r2SCAN+rVV10//rev-vdW-DF2 gives Rh(acac)3 adsorbed on Rh(111) precovered with 15.9 Si per nm² (1.57 nm² cell, acac: acetylacetonate) (remark: the same calculation in rev-vdW-DF2 missed its lab check on clean surfaces; the slab's lower magnetic state isn't used; it binds differently on the clean surface) an E_ads − E_ads(clean surface), positive if weaker of 2.56 eV.
optB88-vdW//rev-vdW-DF2 predicts that Ru(C2H5)Cp(CO)2 adsorbed on Ru(10-15) precovered with 8.9 NH per nm² (1.69 nm² surface supercell) (remark: the same calculation in rev-vdW-DF2 missed its lab check on clean surfaces; it binds differently on the clean surface) has an E_ads − E_ads(clean surface), positive if weaker of 1.78 eV.
r2SCAN+rVV10//rev-vdW-DF2 gives Al(CH3CH(CH2)CH3)3 adsorbed on Al/Ni-terminated NiAl(110) precovered with 3.0 (Cp) per nm² (1.64 nm² surface supercell) (remark: the same calculation in rev-vdW-DF2 missed its lab check on clean surfaces; it may split as it lands; an adsorbed state may be short-lived; it binds differently on the clean surface) an E_ads − E_ads(clean surface), positive if weaker of 0.23 eV.
r2SCAN+rVV10//rev-vdW-DF2 gives Cu(hfac)2 adsorbed on Al-terminated θ-CuAl2(001) precovered with 3.8 C2H5 per nm² (1.83 nm² cell, hfac: hexafluoroacetylacetonate) (remark: the same calculation in rev-vdW-DF2 missed its lab check on clean surfaces; the surface itself rearranges; it may split as it lands) an E_ads − E_ads(clean surface), positive if weaker of 1.49 eV.
optB88-vdW//rev-vdW-DF2 predicts that Ru(chd)(CO)3 adsorbed on Al-terminated RuAl(100) precovered with 14.9 Al per nm² (1.61 nm² cell, chd: 1,3-cyclohexadiene) (remark: the same calculation in rev-vdW-DF2 missed its lab check on clean surfaces; the surface itself rearranges; the layer is metastable; it binds differently on the clean surface) has an E_ads − E_ads(clean surface), positive if weaker of 0.19 eV.
r2SCAN+rVV10//rev-vdW-DF2 predicts that atomic O adsorbed on Ir(111) precovered with 1.9 (EtCp) per nm² (1.61 nm² cell) (remark: the same calculation in rev-vdW-DF2 missed its lab check on clean surfaces; the clean surface's cell may differ in width) has an E_ads − E_ads(clean surface), positive if weaker of -0.04 eV.
rev-vdW-DF2 gives Cp adsorbed on Mo(110) precovered with 11.4 O per nm² (1.75 nm² surface supercell) (remark: this method missed its lab check on clean surfaces; the layer has a lower arrangement that the search missed; the clean surface's cell may differ in width) an E_ads − E_ads(clean surface), positive if weaker of 0.93 eV.
rev-vdW-DF2 gives SiH3 adsorbed on Ni-terminated δ-Ni2Si(100) (axes b < a < c) precovered with 1.9 (EtCp) per nm² (1.57 nm² surface supercell) (remark: this method missed its lab check on clean surfaces; the clean surface's cell may differ in width) an E_ads − E_ads(clean surface), positive if weaker of 0.84 eV.
r2SCAN+rVV10//rev-vdW-DF2 predicts that H2_ad on the NiSi(111) facet terminated by both Ni and Si and already bearing H adatoms at an areal density of 5.2 nm⁻² (1.16 nm² surface supercell) (remark: the same calculation in rev-vdW-DF2 missed its lab check on clean surfaces; the search may have missed a lower arrangement of the layer; it binds differently on the clean surface) has an E_ads − E_ads(clean surface), positive if weaker of -0.14 eV.
RPBE//rev-vdW-DF2 gives Ti(N(CH3)2)4 adsorbed on Si-terminated C54-TiSi2(111) precovered with 8.8 Si per nm² (1.82 nm² surface supercell) (remark: the same calculation in rev-vdW-DF2 missed its lab check on clean surfaces; the search may have missed a lower arrangement of the layer; it binds differently on the clean surface) an E_ads − E_ads(clean surface), positive if weaker of -0.21 eV.
r2SCAN+rVV10//rev-vdW-DF2 predicts that tmeda adsorbed on Co/Si-terminated CoSi(100) precovered with 15.4 Si per nm² (1.56 nm² cell, tmeda: tetramethylethylenediamine) (remark: the same calculation in rev-vdW-DF2 missed its lab check on clean surfaces; the surface itself rearranges; an adsorbed state may be short-lived; the layer is metastable; the slab's lower magnetic state isn't used; the clean surface's cell may differ in width) has an E_ads − E_ads(clean surface), positive if weaker of 0.94 eV.
optB88-vdW//rev-vdW-DF2 gives SiHI2/Si-terminated CoSi2(111) with an I precoverage of 6.3 nm⁻² (1.12 nm² surface supercell) (remark: the same calculation in rev-vdW-DF2 missed its lab check on clean surfaces; an adsorbed state may be short-lived) an E_ads − E_ads(clean surface), positive if weaker of 1.01 eV.
RPBE//rev-vdW-DF2 predicts that HCl_ad on the Al3Sc(111) facet terminated by both Al and Sc and already bearing Cl adatoms at an areal density of 8.6 nm⁻² (1.16 nm² surface supercell) (remark: the same calculation in rev-vdW-DF2 missed its lab check on clean surfaces; an adsorbed state may be short-lived; it binds differently on the clean surface) has an E_ads − E_ads(clean surface), positive if weaker of 0.21 eV.